Computed values

When bulk diffusion of Zr in fcc Cu is calculated with r²SCAN (remark: this method missed its lab check), the migration barrier of the pair of substitutional Zr and a vacancy on Cu sites is 0.70 eV.